Simulation summary

Formula; Space group; Case; Functional; Remark; Result
BaB6; R-3m; neutral O interstitial, under +3% of biaxial strain in the (111) plane, 28-atom cell, Ba-rich; SevenNet-l3i5 (machine-learned potential); -; E_form -1.44 eV
Al5As4P(1 0 0) surface; Imm2, no. 44; 8.0 Å thick layer; DFT (PBE); -; ionisation energy 5.44 eV
B2FeTi(1 0 0) surface; Pmn2_1, no. 31; 9.1 Å thick layer; DFT (PBE); not the ground state; WF 4.14 eV
TiPtSi2; Pmn21; -; PET-MAD-S 1.6 (machine-learned potential); -; volume 15.5 Å^3/atom